the AgCaLaMg(110) surface (#99) (5.3 Å thick layer) was studied in DFT-PBEsol, where its average DOS within approximately ±0.2 eV of the Fermi level equals 0.986 states/eV per atom.
Within DFT (LDA), the CaRuSn(100) surface (#129) (11.3 Å thick layer) is found to have an average DOS within approximately ±0.2 eV of the Fermi level of 0.657 states/eV per atom.
Within optPBE-vdW, the CoNi3(110) surface (#123) (3.5 Å thick layer) is found to have an average DOS within approximately ±0.2 eV of the Fermi level of 1.531 states/eV per atom, a spin polarization P close to the Fermi level of -77.51 % and a maximum site-projected spin moment of 1.835 μ_B.
Mo4V5 (#139) was studied in r²SCAN+D3(BJ)-ATM, where its average DOS within approximately ±0.2 eV of the Fermi level equals 0.898 states/eV per atom.
The (11-20) surface of Hf3ZrBi2As2 (P3m1) (7.8 Å film) was studied in hybrid DFT (HSE06), where its average DOS within approximately ±0.2 eV of the Fermi level equals 0.509 states/eV per atom.
CN3Nb2Ti2 (#99) was studied in N12, where its average DOS within approximately ±0.2 eV of the Fermi level equals 0.440 states/eV per atom.
Within DFT-PBEsol, the HfPV2(100) surface (#63) (6.7 Å thick layer) is found to have an average DOS within approximately ±0.2 eV of the Fermi level of 0.990 states/eV per atom.
the CGaNb2(11-20) surface (#166) (4.7 Å thick layer) was studied in r²SCAN+D3(BJ)-ATM, where its average DOS within approximately ±0.2 eV of the Fermi level equals 0.601 states/eV per atom.